Ba2La2O5 [P21/c], +1.5% biaxial strain in the (001) plane, other dimensions held by GW (G0W0 from PBEsol) → calculated VBM–CBM gap 5.35 eV
Zr2BAs [Cmcm, orthorhombic] by PET-OMat-S (machine-learned potential) → K0 116 GPa
Cs2NiF4 [I4/mmm] by DFT-PBEsol (remark: doubtful) → me* 4.18 mₑ
Ti3VC2N2 [R-3m, rhombohedral] by PET-OMAD-S (machine-learned potential) → Hill shear modulus 172.3 GPa, VRH Young's modulus 427.3 GPa, elastic stiffness constant C11 493.1 GPa, elastic stiffness constant C12 148.3 GPa, elastic stiffness constant C13 180.6 GPa, elastic stiffness constant C33 460.2 GPa
FeTi2Ga2 [P4/mbm], +1.5% biaxial strain in the (001) plane by DFT-PBEsol → relative change in the (001) interplanar spacing -1.518 %
TaPdTe4 [Cm], +1% biaxial strain in the (100) plane by HSEsol → calculated VBM–CBM gap 0.00 eV
Sb3AsS6 [P2_1/m, monoclinic] by r2SCAN+D3(BJ) → hole effective mass (harmonic mean over directions) 0.560 mₑ
In4Te2SeS [R3m, rhombohedral] by PET-OMAD-S+D3(BJ) (machine-learned potential) → Hill shear modulus 16.34 GPa, VRH Young's modulus 42.17 GPa, elastic stiffness constant C11 61.09 GPa, elastic stiffness constant C12 23.54 GPa, elastic stiffness constant C13 20.74 GPa, elastic stiffness constant C33 50.53 GPa
TiVO4 [Pmn21] by TM → density of electronic states g(E) within roughly 0.4 eV on either side of the Fermi level 0.265 states/eV per atom, spin polarisation near the Fermi level 98.79 %, maximum local spin moment 1.031 μ_B
SnTiSe4 [C2/m] by r2SCAN+rVV10 → atomic volume 24.5 Å³ per atom
MgAl2HfO6 [R3, rhombohedral] by DFT (r2SCAN) → calculated VBM–CBM gap 5.94 eV
Ni3Al5 [C2/m, monoclinic], (001) in-plane biaxial strain of -1.5% by DFT (r2SCAN) → atomic volume 12.7 Å³ per atom
V2IrRh [Cmmm, orthorhombic], +5.4% [100]/[001] shear strain by HISS → density of electronic states g(E) within roughly 0.2 eV on either side of the Fermi level 0.159 states/eV per atom
Al3Cu3SeS5 [P31m], on the lattice of Sc3Cu3SeS5 by HISS → calculated VBM–CBM gap 2.45 eV
Zr2SnSSe5 [Cm, monoclinic], (001) in-plane biaxial strain of +1.6% by DFT (LDA) → calculated VBM–CBM gap 0.00 eV
CaInF6 [Fm-3m, cubic] by DFT (r2SCAN) → K0 54 GPa
GeSe2 [I-42d, tetragonal], (001) in-plane biaxial strain of +2.4% by hybrid DFT (HSE06) → atomic volume 29.3 Å³ per atom
TiVIr6 [P-6m2] by DFT-PBEsol → formation energy per atom -0.59 eV atom⁻¹
Ti5Nb4Ir [P4/mmm, tetragonal] by DFT (r2SCAN) → density of electronic states g(E) within roughly 0.2 eV on either side of the Fermi level 1.461 states/eV per atom
Sr2ZnAg4Ga3 [P-4m2, tetragonal] by PET-OMAD-S (machine-learned potential) (remark: without LO-TO splitting) → ω_max(Γ) 184 cm^-1
CuS [C2/m, monoclinic] by DFT (r2SCAN) → density 5.099 g/cm³, average nearest-neighbor distance 2.251 angstrom, unit-cell parameter a 6.567 angstrom, cell parameter along the b axis 3.385 angstrom, lattice constant c 6.096 angstrom, average distance from the S site to its 3 nearest neighbors 2.264 angstrom [experiment: CuS (covellite, P63/mmc): density = 4.7 g/cm³ (specific gravity of mineral)]
C17H10N5O8Te4 [P-1, triclinic] by r2SCAN+D3(BJ) (remark: without LO-TO splitting) → ω_max(Γ) 3299 cm^-1
InGa3Te2Se2 [Cm, monoclinic] by PET-OMat-S+D3(BJ) (machine-learned potential) → K0 27 GPa
ZnCu2SiTe3S [Pc, monoclinic] by DFT (r2SCAN) → threshold energy for strong absorption (10 per micrometer) 2.186 eV, reflectance at 589 nm 32.60 %, n(589 nm) 3.622, extinction coefficient k at 589 nm 0.368, n(193 nm) 1.800, extinction coefficient k at 193 nm 2.161